{"compound": "monoclinic AlC3NSi3", "space_group": "#6", "method": "mBJ", "calculated bandgap energy [eV]": 3.6}
{"compound": "monoclinic ordered SrZn1.5Cd0.5O3", "space_group": "#5", "method": "GW (G0W0@PBEsol)", "calculated bandgap energy [eV]": 2.1}
{"compound": "tetragonal Ag2SiTe4Zn", "space_group": "#82", "method": "GGA-PBEsol", "calculated bandgap energy [eV]": 0.6}
{"compound": "cubic MgTiIrAl intermetallic", "space_group": "#216", "method": "GW (G0W0@PBE)", "calculated bandgap energy [eV]": 1.5}